DFT results

We ran WC on ScPdSn (P63mc) (remark: doubtful: it includes the strain energy of another functional's geometry) and found that its formation energy is -0.87 eV per atom.